Calculated properties

| Compound | System | Theory | Remark | r(Cl-B) [Å] | Height z (z = 0 at the top heavy atom of the adsorbate-free surface) [Å] |
|---|---|---|---|---|---|
| (0001) face of beta-Si$_{3}$N$_{4}$ bearing 6.0 NH$_{2}$ and 6.0 NH species per square nanometre | Cl atom (in BCl2H5HfN3; bonded to B; one of 2 alike) of the adsorbed product of the step Hf-N-H* + BCl3 → Hf-N-BCl2* + HCl (earlier: HfCl4 binds at N-H and loses Cl as HCl, then NH3 replaces the grafted group's Cl with NH2, releasing HCl (three times)), surface coverage 0.67 nm⁻² | r2SCAN+rVV10 | the product may have lower forms | 1.87 | 4.0 |